DFT results

Calculations on the gas-phase reaction AlH2Me → AlHMe + H with ωB97M(2)//PBE0-D3(BJ) (remark: not checked against measurements) yield a bond dissociation enthalpy at 298 K of 357.4 kJ/mol.
Calculations on a surface Si atom (bonded to 3 Co and 2 Si, and to O of the adsorbate; level with the adsorbate-free surface's top heavy atom) beside reacted acetic acid (split into C2H3O (on Co and Si) and OH (on Si)) on uncovered (111) face of CoSi2 with a terminal silicon–cobalt–silicon trilayer (0.91 nm⁻² coverage) with r2SCAN ΔSCF on r2SCAN+rVV10 geometries (remark: its lab check passed, but had no case like this; other products may be lower) yield a core-level Si 2p3/2 binding energy (from the Fermi level, calibrated to one measured line) of 99.67 eV, a core-level Si 2p3/2 binding-energy shift (relative to the substrate's own line) of 0.28 eV, an initial-state part of the Si 2p3/2 shift (relative to the substrate's own line) of 0.14 eV and a final-state (screening) part of the Si 2p3/2 shift (relative to the substrate's own line) of 0.14 eV.
With HSE06-D3(BJ)//r2SCAN+rVV10, we obtain for the etch step (*N)2SiF2 + HF(g) + MeOH(g) → (*N)SiF3 + *NH + CH3OH(g) (HF breaking the Si-N back bond, with MeOH as the proton's relay; once the site has reacted with 1 HF; the site also has a dative bond to *NH2) on β-Si3N4(0001) with 6.0 × 10¹⁴ NH2/cm² and 6.0 × 10¹⁴ NH/cm² (1.50 nm² surface cell) (remark: not checked against measurements; other bonds change too) a reaction energy (from the separated reactants to the separated products, at the best site found) of -1.24 eV.
With HSE06-D3(BJ) on r2SCAN+rVV10 geometries, we obtain for parallel bilayer BN on the sliding pathway with initial state Ab Bc and final state Ab Ca (under +1% biaxial strain, stacking listed bottom to top, anions in uppercase) (remark: not checked against measurements) a change in the electrostatic potential step (vacuum above minus below) of -229.7 mV and a switchable 2D polarization (half the magnitude of the change in the vertical dipole per area) of 1.017 pC/m.
With PBEsol ΔSCF on r2SCAN+rVV10 geometries, we obtain for an O atom (bonded to C, and to Si of the surface) of intact adsorbed EtCOOH on bare NiSi(010), in the setting Pnma, whose b is the shortest axis (coverage 0.89 per nm²) (remark: its lab check passed, but had no case like this; the thin slab distorts; the surface is metastable, as it has a lower form; at best metastable, as a reacted form is lower; a bond of the surface opens) a core-level O 1s binding energy (from the Fermi level, calibrated to one measured line) of 531.49 eV.
With transition-state theory on r2SCAN+rVV10, we obtain for the reaction Hf(NMe2)4 → Hf(NMe2)3* + NMe2* (Hf(NMe2)4 = tetrakis(dimethylamido)hafnium) at a full inhibitor layer of acetic acid (bound by AcOH → C2H3O2* + ½ H2; 7.4 per nm²), less one molecule per cell, on clean W(110) (1.48 nm² periodic slab, gas held at 10 Pa) (remark: not checked against measurements; from a constrained structure, not a true saddle; the inhibitors move aside, over an unknown barrier; with estimated vibrations) a log10 of the prefactor of the reaction from the adsorbed state in s⁻¹ (250 °C) of 8.2 and a log10 of the rate constant of the reaction from the adsorbed state in s⁻¹ (250 °C) of -26.5.
Calculations on a substitutional zinc dopant in diamond cubic Si [Fd-3m] (charge -2, atom: Si with 1 Zn at 2.34 Å and 3 Si at 2.34 Å, 2.3 Å from the defect) with HSE06 ΔSCF on r2SCAN geometries (remark: such values missed their lab check; one k-point can split like atoms by about 0.3 eV; the frozen core may make Si's shifts 10 to 20% too large) yield a core-level Si 2p binding-energy shift (relative to the perfect crystal) of -1.32 eV.
With HSE06-D3(BJ)//r2SCAN+rVV10, we obtain for the reaction Cu* + I* + CO(g) → Cu vacancy + CuI(CO)(g) at a top Cu atom (originally bonded to 3 I) on CuI(110) (1.52 nm² cell) (remark: not checked against measurements; includes a rearrangement of the surface; the vacancy's form may be peculiar to r2SCAN+rVV10) an overall reaction energy per atom removed of 2.78 eV.
With HSE06 on r2SCAN geometries, we obtain for an O atom (bonded to 2 Ga and 2 Zn at 1.82 to 2.39 Å) in gallium zinc oxide (amorphous, 1 Ga per 1 Zn) (no defects, quench #1) (remark: such values missed their lab check; a learned potential made the glass) a quadrupole coupling C_Q of ¹⁷O of -4.40 MHz.
With HSE06, we obtain for Al substituting for W in free-standing monolayer 2H-WS2 (remark: a lower bound, as the guest's own compounds aren't counted; not checked against measurements) a formation energy when neutral (W-rich, with Al from fcc Al) of 3.28 eV and a formation energy when neutral (S-rich, with Al from fcc Al) of 0.53 eV.
Calculations on a Zn atom (bonded to 3 O; 3.50 Å from the defect) at an O vacancy holding one H (charge +1; as H on metal; the missing O was bonded to 2 In and 2 Zn; nearest metals Zn at 1.8 Å, Zn at 1.9 Å, In at 2.0 Å, In at 2.6 Å and In at 3.7 Å) in amorphous indium gallium zinc oxide with an atomic ratio of In:Ga:Zn = 4:2:3 with r²SCAN (remark: not checked against measurements; a learned potential made the glass; without the cell's charged background, about 0.2 eV higher per unit of positive charge; with the core hole its sign may differ) yield an initial-state Zn 1s binding-energy shift (relative to its element's mean in the defect-free film) of 0.50 eV and an initial-state Zn 1s binding-energy shift (relative to the same atom without the defect) of -0.03 eV.
With HSE06, we obtain for a vacancy of Ga next to a vacancy of O in InGaZnO4 [P2/m] (Ga and Zn ordered in rows, charge 0, spin 1/2, on the O site with 2 Ga and 2 Zn at a mean 1.99 Å, about C1 symmetry, nucleus: Zn with 4 O at 1.96 to 1.99 Å, 1.99 Å from the atom with the most spin) (remark: the isotropic part lacks core polarization) a principal ⁶⁷Zn hyperfine value (smallest in size) of -14.8 MHz, a principal ⁶⁷Zn hyperfine value (middle in size) of -15.4 MHz and a principal ⁶⁷Zn hyperfine value (largest in size) of -18.9 MHz.
Calculations on H atom elimination from gaseous SiH2=NH upon electron capture to leave the SiH2N⁻ anion (parent molecule: silanimine) with ωB97M-V//ωB97X-D3(BJ) (remark: not checked against measurements) yield a thermochemical threshold energy at 0 K of 2.97 eV.
Calculations on the band of the O-H stretch of OH bonded to two Al (the lower in wavenumber of 2 such; one mode per cell) at the reacting site before the step O-H* + SiCl4 → O-SiCl3* + HCl on hydroxylated α-Al2O3(0001) (15.3 bridging OH/nm²) (cell area 1.4 nm²) with rev-vdW-DF2 yield a mean length of the stretching bonds of 0.972 Å.
With transition-state theory on optB88-vdW//r2SCAN+rVV10, we obtain for the reaction Ru(EtCp)2 → Ru(EtCp)* + EtCp* (Ru(EtCp)2 = bis(ethylcyclopentadienyl)ruthenium) at a full inhibitor layer of trichloro(propyl)silane (bound by Si(nPr)Cl3 → SiC3H7Cl2* + Cl*; 2.0 per nm²) on clean Cu(111) (1.48 nm² periodic slab, gas held at 10 Pa) (remark: not checked against measurements; a surface atom is drawn up, over an unknown barrier; from a constrained structure, not a true saddle; the inhibitors move aside, over an unknown barrier; with estimated vibrations) a log10 of the rate constant of the reaction from the adsorbed state in s⁻¹ (250 °C) of -7.4.
Calculations on the gas-phase dissociative ionization e⁻ + WO2(NH2)2 → WO(NH2)2⁺ + O + 2 e⁻ with CCSD(T)//ωB97X-D3(BJ) (remark: not checked against measurements) yield a thermochemical threshold energy at 0 K of 14.27 eV.